At the RPBE at r2SCAN's lattice level, boron on the nitrogen site (BN) in cubic BN (charge +4, C3v symmetry, atom: the defect's B, with 3 N and 3 B as neighbours) shows a highest local vibrational mode (LVM) frequency with only this atom allowed to move of 705 cm-1.

According to r2SCAN, yttrium substituting for hafnium adjacent to a hydrogen interstitial defect (Y_Hf–H_i) in polar orthorhombic HfO2 (space group Pca21) (charge -2, C1 symmetry, atom: the defect's H, with 2 Hf, 5 O and 1 Y as neighbours) has a highest local vibrational mode (LVM) frequency with only this atom allowed to move of 1488 cm-1, an Einstein wavenumber along the intermediate principal axis (all other atoms fixed) of 1217 cm-1 and a ν̃_E (softest axis, all other atoms fixed) of 1102 cm-1.